According to PET-OMat-S (machine-learned potential), the (010) face of SnGe2Te6 (C2/c, #15) (12.3 Å thick film) has a specific surface energy of 0.17 J/m2.
At the DFT-PBEsol level, Ba3Mg6CuAg2In3 (Fmm2) shows a density of 4.865 g/cm³, a mean nearest-neighbour distance of 2.888 Å, a lattice constant a of 6.915 Å, a b-axis lattice constant of 20.82 Å, a unit cell dimension c of 11.20 Å and an average distance between Ag and its 5 nearest neighbours of 2.789 Å.
At the DFT (r2SCAN) level, CrLaP2O8 (P-3, #147) shows a highest spin moment of any atom of 2.555 μ_B.
At the DFT-PBEsol level, the (010) face of La3ScO6 (lanthanum scandium oxide) (Amm2, #38) (4.7 Å thick film) shows a conduction band minimum below the vacuum level of 2.75 eV.
According to DFT (r2SCAN), Zr substituting for Hf (6-fold site) in Hf3Ni4Si4 (Immm) (1 in 9) has a DOS near EF (about ±0.4 eV) of 0.346 states/eV per atom.
According to DFT (r2SCAN), the (11-20) face of intermetallic PdNi3 (R-3m, #166) (6.4 Å thick film) has a vacuum work function of 4.46 eV.
According to HISS, the (100) face of intermetallic In3Sn (I4/mmm, #139) (4.7 Å thick film) (remark: doubtful) has a DOS near EF (about ±0.2 eV) of 0.422 states/eV per atom.
At the DFT (r2SCAN) level, the point defect H_i^{0} in Y5SbBi4 (Immm, #71) (simulation box of 30 atoms) shows a DOS near EF (about ±0.4 eV) of 0.176 states/eV per atom.
At the HISS level, Ru3CuAl2 (P-3m1) shows a theoretical band gap Eg of 0.00 eV.
According to rev-vdW-DF2, the point defect V_Sr^{0} (9-fold site) in Sr5Ge2Sb (Fmmm, #69) (32-atom supercell, referenced to the pure elements) (remark: doubtful: it includes the strain energy of another functional's geometry) has an E_form of 1.92 eV.
At the MACE-MPA-0 (machine-learned potential) level, the point defect Ge_Te in TlSe-type In0.5Ga0.5Te (sublattice concentration 1/16) shows a substitution energy of 1.55 eV.
At the DFT-PBEsol level, the point defect H_i^{0} in TlMnAlF6 (thallium manganese aluminum fluoride) (P312, #149) (simulation box of 27 atoms) shows a cell spin magnetic moment of 14 μ_B and a highest spin moment of any atom of 4.353 μ_B.
At the DFT (LDA) level, the (110) face of Ru3GeSi2 (P4/mmm, #123) (4.2 Å thick film) shows a DOS near EF (about ±0.2 eV) of 0.851 states/eV per atom.
At the DFT-PBEsol level, a neutral O vacancy (site 2 of 5) in Mg2AsPO7 (Cm) (55-atom cell, from the pure elements) shows an E_form of 2.73 eV.
At the r2SCAN+D3(BJ)-ATM level, the point defect C_N^{0} (site 2 of 4) in Zr2Hf3CN4 (R3m, #160) (simulation box of 30 atoms) shows a DOS near EF (about ±0.4 eV) of 0.245 states/eV per atom.
At the r2SCAN+SOC level, the point defect Ge_In in intermetallic BaCa2Mg2In2 (R-3m, #166) (sublattice concentration 1/8) shows a DOS near EF (about ±0.4 eV) of 0.460 states/eV per atom.
At the PBEsol+SOC level, a neutral Y-on-K antisite in Fr2KYBr6 (Fm-3m) (40-atom cell) (remark: doubtful: the moment doesn't fit the electron count, so bands are partly filled on this k-mesh) shows a cell spin magnetic moment of 1.738 μ_B, a highest spin moment of any atom of 0.601 μ_B and a max. abs. orbital moment on a single atom of 0.111 μ_B.
At the DFT-PBEsol level, the point defect V_Y^{0} (site 2 of 2) in SnIn2Pd2RhY3 (Cm, #8) (27-atom supercell, referenced to the pure elements) shows an E_form of 3.44 eV.
According to hybrid DFT (HSE06), the (110) face of LaCoPdP2 (lanthanum cobalt palladium phosphide) (P4/nmm, #129) (8.2 Å thick film) has a vacuum work function of 4.06 eV.
According to optPBE-vdW, the point defect As_S (site 1 of 4) in CoLi2GeS4 (Pc, #7) (sublattice concentration 1/16) has a cell spin magnetic moment of 12.99 μ_B and a highest spin moment of any atom of 2.280 μ_B.
At the hybrid DFT (HSE06) level, the (100) face of intermetallic Ti4NbGa3 (I4/mmm, #139) (8.7 Å thick film) shows a DOS near EF (about ±0.2 eV) of 0.523 states/eV per atom.
At the DFT (LDA) level, the (100) face of ordered Ga0.4Al0.6N (C2/m, #12) (9.8 Å thick film) shows a VBM depth below vacuum of 4.98 eV.
According to hybrid DFT (HSE06), the point defect Si_V^{0} (site 1 of 5) in V12NiSi3 (vanadium nickel silicide) (Pmmm, #47) (simulation box of 32 atoms) has a DOS near EF (about ±0.4 eV) of 0.691 states/eV per atom.
According to hybrid DFT (HSE06), the (11-20) face of LiTbSe2 (lithium terbium selenide) (R-3m, #166) (4.0 Å thick film) has a highest spin moment of any atom of 5.923 μ_B.
According to DFT-PBEsol, a (11-20) slab of AlZnPS (~13 Å thick, indexed on the ordered crystal's axes) has a VBM depth below vacuum of 5.84 eV.
According to PET-OMat-S (machine-learned potential), the point defect Au_Ni (site 2 of 2) in intermetallic Ni6InSn (P-6m2, #187) (sublattice concentration 1/18) has a substitution energy of 0.31 eV.
According to hybrid DFT (HSE06), intermetallic NbPd2Al (P4/mmm, #123) has a DOS near EF (about ±0.4 eV) of 0.500 states/eV per atom.
According to r2SCAN+rVV10, the point defect Cd_In (site 2 of 7) in ordered In0.875Ga0.125Se0.75S0.25 (P3m1, #156) (sublattice concentration 1/21) (remark: doubtful: the moment doesn't fit the electron count, so bands are partly filled on this k-mesh) has a cell spin magnetic moment of 0.556 μ_B and a highest spin moment of any atom of 0.057 μ_B.
At the DFT-PBEsol level, LaSrPSe (R3m, #160) shows a lattice constant a of 4.308 Å and a unit cell dimension c of 21.22 Å.
At the rVV10 level, a sheet of CrS2 (R3m) (2 layers) shows a VBM depth below vacuum of 5.74 eV.
According to DFT (r2SCAN), the point defect Bi_Si (6-fold site) in Pt2Si3 (platinum silicide) (P63/mmc, #194) (4.17% Bi substitution) has a lattice constant a of 3.943 Å, a unit cell dimension c of 12.09 Å, a mean distance between the dopant and its 6 nearest neighbours of 2.778 Å and a volume change per atom of 2.399 %.
According to DFT (r2SCAN), the point defect Sn_Cl^{0} in RbSnCl3 (rubidium tin chloride) (R-3, #148) (simulation box of 30 atoms) has an average displacement of first-nearest-neighbor atoms away from the defect site of -0.477 Å and a maximum atomic displacement in the host lattice of 1.637 Å.